First-principles data

- Ti₂HfC₃(10-10) [P-3m1], 5.5 Å film: DFT-PBE mean distance to the nearest neighbour 2.024 Å, distance between the film's outermost nuclei 4.257 Å, shortest distance between two atoms 1.991 Å
- Sc₄YN₅(110) [I4/m], 10.2 Å film: DFT-PBEsol mean distance to the nearest neighbour 2.111 Å, distance between the film's outermost nuclei 9.078 Å, shortest distance between two atoms 1.983 Å
- CsI₃(001) [Pnma], 5.0 Å film: DFT-r2SCAN mean distance to the nearest neighbour 3.155 Å, distance between the film's outermost nuclei 5.031 Å, shortest distance between two atoms 2.850 Å
- MgZnO2 [R3m], (11-20) surface, 4.9 Å film: DFT-PBE mean distance to the nearest neighbour 1.904 Å, distance between the film's outermost nuclei 3.263 Å, shortest distance between two atoms 1.861 Å
- BiNbLi₂O₆(11-20) [R-3], 7.9 Å film: DFT-PBE mean distance to the nearest neighbour 1.950 Å, distance between the film's outermost nuclei 7.237 Å, shortest distance between two atoms 1.775 Å
- MnMgGe(001) [P4/nmm], 12.9 Å film: DFT-PBEsol mean distance to the nearest neighbour 2.556 Å, distance between the film's outermost nuclei 10.56 Å, shortest distance between two atoms 2.446 Å
- MnFePdNi [P4mm], (110) surface, 3.8 Å film: DFT-PBEsol mean distance to the nearest neighbour 2.419 Å, distance between the film's outermost nuclei 2.071 Å, shortest distance between two atoms 2.312 Å
- Co [Fm-3m], (001) surface, 12.3 Å film: DFT-PBE mean distance to the nearest neighbour 2.461 Å, distance between the film's outermost nuclei 10.46 Å, shortest distance between two atoms 2.441 Å
- NbSnPtS6 [Cm], sheet, 2 layers: PBE+D3(BJ) mean distance to the nearest neighbour 2.430 Å, height between the outermost atoms 8.753 Å, mean spacing of the layers 5.668 Å
- CuSe, (110) film, about 8 Å thick, with Te for the outermost Se: DFT-PBEsol mean distance to the nearest neighbour 2.391 Å, height between the outermost atoms 6.151 Å, distance from a replaced site to the nearest atom of the rest of the film 2.517 Å
- ReMoTa₂S₈ [Cm], two-dimensional (2D) nanosheet, 1 layer: PBE+D3(BJ) mean distance to the nearest neighbour 2.416 Å, height between the outermost atoms 3.168 Å, lattice constant a 3.228 Å, lattice constant b 11.13 Å
- δ′-NbN(11-20), 7.5 Å film: DFT-PBE mean distance to the nearest neighbour 2.109 Å, distance between the film's outermost nuclei 5.924 Å, shortest distance between two atoms 2.022 Å
- PdCo(11-20) [P-6m2], 9.3 Å film: DFT-PBEsol mean distance to the nearest neighbour 2.436 Å, distance between the film's outermost nuclei 8.130 Å, shortest distance between two atoms 2.294 Å
- lithium niobite (NbLiO₂), (11-20) surface, 4.3 Å film: DFT-PBEsol mean distance to the nearest neighbour 1.933 Å, distance between the film's outermost nuclei 2.894 Å, shortest distance between two atoms 1.904 Å
- ordered CdS₀.₂₅Se₀.₂₅Te₀.₅(010) [Cm], 6.6 Å film: DFT-PBEsol mean distance to the nearest neighbour 2.591 Å, distance between the film's outermost nuclei 5.030 Å, shortest distance between two atoms 2.459 Å
- tolbachite (CuCl₂), two-dimensional (2D) nanosheet, 1 layer: r2SCAN+D3(BJ) mean distance to the nearest neighbour 2.278 Å, height between the outermost atoms 2.735 Å, lattice constant a 3.297 Å, lattice constant b 6.752 Å
- Ta2Nb2C3 [R3m], (11-20) surface, 7.8 Å film: DFT-PBEsol mean distance to the nearest neighbour 2.099 Å, distance between the film's outermost nuclei 6.202 Å, shortest distance between two atoms 2.031 Å
- zinc-blende HgSe [F-43m], (110) surface, 6.6 Å film: DFT-PBE mean distance to the nearest neighbour 2.653 Å, distance between the film's outermost nuclei 4.747 Å, shortest distance between two atoms 2.634 Å
- WSiO₄(110) [I4₁md], 4.3 Å film: DFT-PBEsol mean distance to the nearest neighbour 1.727 Å, distance between the film's outermost nuclei 4.322 Å, shortest distance between two atoms 1.645 Å
- ordered W₀.₇₅Mo₀.₂₅Si₂(010) [Cmmm], 3.9 Å film: DFT-r2SCAN mean distance to the nearest neighbour 2.494 Å, distance between the film's outermost nuclei 2.470 Å, shortest distance between two atoms 2.437 Å
- ReTiSi(10-10) [P-62m], 13.8 Å film: DFT-PBE mean distance to the nearest neighbour 2.502 Å, distance between the film's outermost nuclei 12.01 Å, shortest distance between two atoms 2.407 Å
- ordered W₀.₅Mo₀.₅Si₂, (100) surface slab, about 8 Å thick ({001} on the underlying tetragonal axes), with As for the outermost Si: DFT-PBE mean distance to the nearest neighbour 2.628 Å, height between the outermost atoms 6.843 Å, distance from a replaced site to the nearest atom of the rest of the film 2.697 Å
- IrCoHfSi₂(110) [Cmme], 9.5 Å film: DFT-PBEsol mean distance to the nearest neighbour 2.348 Å, distance between the film's outermost nuclei 8.364 Å, shortest distance between two atoms 2.171 Å
- layered MoLiO₂(11-20) [R-3m], 5.5 Å film: DFT-PBEsol mean distance to the nearest neighbour 1.957 Å, distance between the film's outermost nuclei 4.191 Å, shortest distance between two atoms 1.897 Å